Li₈SbS₆ (R-3, #148) was studied in r²SCAN, where its minimum Li–S interatomic distance equals 2.39 angstrom and its minimum Sb–S interatomic distance equals 2.65 angstrom.
Ba4Au3S (Pm) was studied in r²SCAN, where its closest Au–Au contact distance equals 3.02 angstrom, its minimum Ba–S interatomic distance equals 3.13 angstrom and its minimum Ba–Au interatomic distance equals 3.27 angstrom.
Within r²SCAN, CaAg₁₁Al (C2/m, #12) is found to have an unsigned quadrupole coupling constant (QCC) of Al of 6.55 MHz and a highest Al NQR frequency of 1.94 MHz.
Within r²SCAN, Sr₃Pt₈In (R3m, #160) is found to have an imaginary part of the interband dielectric function at 0.5 eV of 58, an imaginary part of the interband dielectric function at 0.75 eV of 38, an imaginary part of the interband dielectric function at 1 eV of 27, an imaginary part of the interband dielectric function at 1.25 eV of 36, an imaginary part of the interband dielectric function at 1.5 eV of 27 and an imaginary part of the interband dielectric function at 2 eV of 22.
AuS₂O₆F₂ (P-1, #2) was studied in r²SCAN+rVV10, where its average volume per atom equals 14 Å^3/atom.
Within r²SCAN, SrLaGa₂ (P2₁/m, #11) is found to have an elastic tensor component C11 of 60.4 GPa, an elastic tensor component C12 of 20.3 GPa, an elastic tensor component C13 of 27.4 GPa, an elastic tensor component C22 of 87.4 GPa, an elastic tensor component C23 of 22.6 GPa and an elastic tensor component C33 of 71.5 GPa.
Within r²SCAN, NiZn₂ (Pnma, #62) is found to have a ⟨q_Bader⟩(Ni) of -0.31 e and a ⟨q_Bader⟩(Zn) of 0.15 e.
Within r²SCAN+U, GdMgFe2O6 (P1) is found to have a valence band effective density of states Nv at room temperature of 8.1e+19 per cm³, an energy separation to the next valence band of the same spin of 0.20 eV and an energy offset to the valence-band maximum of the other spin channel of 0.02 eV.
Sr5GaSi2 (I4/mcm) was studied in r²SCAN, where its Sr-4d N(EF) per eV per Sr atom equals 0.27, its Ga-4s N(EF) per eV per Ga atom equals 0.004, its Ga-4p N(EF) per eV per Ga atom equals 0.78 and its Si-3p N(EF) per eV per Si atom equals 0.58.
RbFe(SeO₃)(SeO₄) (R-3m, #166) was studied in r²SCAN+U, where its zz component of the Fe electric-field-gradient tensor in its principal axis system equals 3.66 ×10²¹ V/m² and its asymmetry parameter of the electric field gradient at Fe equals 0.01.
Within r²SCAN+rVV10, Tl₂PaU₂Se₆ (C2/m, #12) is found to have a n(Tl 6s) per atom summed over filled states of 1.9, an occupied Tl 6s band centre relative to the VBM of -5.46 eV, a n(Tl 6p) per atom summed over filled states of 0.9, a n(Pa 6d) per atom summed over filled states of 2.4, a n(Pa 5f) per atom summed over filled states of 1.8 and an occupied Pa 5f band centre relative to the VBM of -0.92 eV.
Within r²SCAN, Nb₃CSb (Cmcm, #63) is found to have an average Bader volume per Nb atom of 15.0 Å³, an average Bader volume per C atom of 11.6 Å³ and an average Bader volume per Sb atom of 25.3 Å³.
NaEuRhH₆ (F-43m, #216) was studied in r²SCAN, where its average volume per atom equals 11 Å^3/atom.
Within r²SCAN+rVV10, C₁₂H₂₂Br₂MgN₁₀O₆ (P-1, #2) is found to have an n-type DOS effective mass of 10 m₀, an effective DOS Nc (T = 300 K) of 8.2e+20 per cm³, an energy of the next conduction band above the lowest one of 0.12 eV, an effective mass of holes of 9.7 m₀, a hole DOS mass mdh of 8.0 m₀ and a valence band effective density of states Nv at room temperature of 5.7e+20 per cm³.
Within r²SCAN+SOC, Rb₂PtF₄ (P4/mmm, #123) is found to have a valence-band spin splitting of 0.00 meV, a valence-band spin-splitting strength αv of 0.00 eV Å, a SOC-induced conduction-band spin splitting of 0.00 meV and a CB spin-splitting coefficient α of 0.00 eV Å.
V(SO4)F (P-1) was studied in r²SCAN+U, where its average volume per atom equals 12 Å^3/atom.
PmPaSe₄ (C2/m, #12) was studied in r²SCAN+rVV10, where its E_form equals -1.7 eV per atom.
Within r²SCAN+rVV10, In₂ThCl₆ (P2₁/c, #14) is found to have an average volume per atom of 32 Å^3/atom.
Sc₂NiSi₃ (Fmmm, #69) was studied in r²SCAN, where its reflectivity for light of wavelength 450 nm equals 46 %, its reflectivity for light of wavelength 550 nm equals 48 %, its reflectivity for light of wavelength 633 nm equals 52 % and its reflectivity for light of wavelength 650 nm equals 53 %.
Within r²SCAN, Nb₂WB₂ (P4/mbm, #127) is found to have an optical dielectric constant (real part, 633 nm) of 4.0 and an optical dielectric constant (imaginary part, 633 nm) of 24.
Within r²SCAN, Y8Ru (P-62m) is found to have an electronic density of states at the Fermi level N(EF) of 0.86 per eV per atom.
Within r²SCAN, WMn4Ru (F-43m) is found to have a density of states at the Fermi level with spin-orbit coupling of 0.80 per eV per atom and a cohesive energy including spin-orbit coupling of 4.30 eV per atom.
Within r²SCAN, NaCuCdF₆ (P-31c, #163) is found to have a n(Cu 3d) per atom summed over filled states of 8.7, an occupied Cu 3d band centre relative to the VBM of -3.09 eV, a n(Cd 4d) per atom summed over filled states of 9.9, an occupied Cd 4d band centre relative to the VBM of -4.80 eV, a n(F 2p) per atom summed over filled states of 5.7 and an occupied F 2p band centre relative to the VBM of -1.85 eV.
Within r²SCAN, Ir₅Zn (P4/mmm, #123) is found to have a closest Ir–Ir contact distance of 2.68 angstrom and a minimum Ir–Zn interatomic distance of 2.71 angstrom.